First-principles data

crystal; symmetry; functional; mass density [g/cc]; mean nearest-neighbor separation [angstrom]; a-axis length [angstrom]; c-axis lattice parameter [angstrom]; mean distance between the arsenic site and the 9 closest atoms [angstrom]
La5As3; P63/mcm, no. 193; PBEsol; 6.917; 3.055; 8.969; 6.335; 3.203